third saddle point along the reaction path for Ge–O bond rupture by H2SO4 in water-solvated Ge(OH)3-OGe(OH)3 (cluster model for GeO2), 3 further explicit waters, etchant at 1 mol/L, its parts already together, associative path; at this point: H transfer / ωB97M-V/SMD//B3LYP-D4 / Ge-O Wiberg bond order (bond to the leaving group) 0.42 / intrinsic atomic orbital charge on the central Ge 1.75 e / intrinsic atomic orbital charge on the leaving O -0.80 e
antipolar orthorhombic (Pbca) ZrO2 with Mg on 3.12% of the cation sites and compensating vacancies on 1.56% of the O sites, clamped to the polar phase's (001) plane at -1% biaxial strain, in its own lowest orientation, one quasi-random Zr31MgO63 cell / HSE06 on r²SCAN+rVV10 geometries (remark: not checked against measurements) / energy relative to the polar Pca21 film -10.0 meV per formula unit
hydroxylated (-111) surface of monoclinic HfO2 with 2.3 terminal OH/nm² and 2.3 bridging OH/nm², band of the bend of OH bonded to two Hf (the lower in wavenumber of 2 such; one mode per cell) at the reacting site before the step OH* + aniline → NHPh* + H2O, slab model with a cell area of 1.3 nm² / r²SCAN+rVV10 (remark: not checked against measurements) / infrared intensity (per cell, field normal to the surface) 35 km/mol
gas-phase reaction InCl2(OtBu) → InCl2 + OtBu / r²SCAN-D4//PBE0-D3(BJ) (remark: not checked against measurements) / bond dissociation enthalpy at 298 K 273.6 kJ/mol
low-density a-InGaZnO4 (ρ = 5.24 g/cm³), O atom (bonded to 1 In, 1 Ga and 1 Zn; 2.71 Å from the defect) at an O vacancy (charge 0; the missing O was bonded to 1 In, 1 Ga and 1 Zn; nearest metals Zn at 1.6 Å, Ga at 1.8 Å, In at 2.5 Å, Zn at 2.6 Å and In at 3.1 Å) / r2SCAN (remark: such values missed their lab check; a learned potential made the glass) / quadrupole coupling C_Q of ¹⁷O 4.70 MHz / field-gradient asymmetry η 0.60
gas-phase oxidative addition Rh(C2H4)Cp + H2 → RhH2(C2H4)Cp / CCSD(T)//ωB97X-D3(BJ) (remark: the same calculation in ωB97M-V missed its lab check on activation energies; its basis overbinds saddles with such heavy atoms, so the barrier is probably too low) / transition-state enthalpy at 298 K (relative to the separated reactants, singlet path, step 2 of 2) -73.6 kJ/mol
AlCl3I(a) → AlCl3(a) + I(a) on Al3Sc(111)-Al/Sc / RPBE//rev-vdW-DF2 (remark: this method puts whole depositions too far uphill) / reaction energy (each species adsorbed separately) -0.54 eV
non-crystalline In–Ga–Zn oxide with [In]:[Ga]:[Zn] = 1:1:4, O atom (bonded to 4 Zn; 3.65 Å from the defect) at an O vacancy holding one H (charge +1; as H on metal; the missing O was bonded to 2 Ga and 1 Zn; nearest metals Zn at 1.9 Å, Ga at 1.9 Å, Ga at 1.9 Å, Ga at 3.2 Å and Ga at 3.4 Å) / r2SCAN (remark: not checked against measurements; a learned potential made the glass; without the cell's charged background, about 0.2 eV higher per unit of positive charge; with the core hole its sign may differ) / initial-state O 1s binding-energy shift (relative to its element's mean in the defect-free film) 0.14 eV / initial-state O 1s binding-energy shift (relative to the same atom without the defect) 0.01 eV
4-atom Mo cluster on the bare TiC(100) surface, minimum-energy surface-parallel geometry / r²SCAN+rVV10 / shortest Mo-Mo distance within the cluster 2.39 Å / shortest distance to a surface C atom 1.98 Å / net Bader charge on the cluster 0.93 e / net Hirshfeld spin moment on the cluster 1.6 μB / adhesion energy against the free cluster frozen in this shape (positive if bound) 10.74 eV
hydroxylated MgO(111), with 13.1 bridging OH per nm², band of the Mo-O stretch of O bonded to three Mg and Mo (mixed with the skeletal bend at Mg bonded to six O; one mode per cell) at the reacting site after the step O-H* + MoO2Cl2 → O-MoO2Cl* + HCl, 0.9 nm² cell / r²SCAN+rVV10 (remark: such values missed their lab check in r2SCAN+rVV10; the product may have lower forms) / harmonic wavenumber 761 cm-1 / harmonic wavenumber with D in place of H 767 cm-1
polar Pca2₁ Hf0.5Zr0.5O2 containing Zn on 3.12% of cation sites together with compensating O-site vacancies on 1.56% of O sites, (001) film, -2% biaxial strain, one Zr16Hf15ZnO63 SQS / r²SCAN+rVV10 / effective coordination number of O 3.4 / mean bond length of O 2.118 Å
the gas-phase ion-pair formation e⁻ + HfF(NH3) → Hf(NH3)⁺ + F⁻ + e⁻ / ωB97M-V//ωB97X-D3(BJ) (remark: not checked against measurements) / thermochemical threshold energy at 0 K 9.05 eV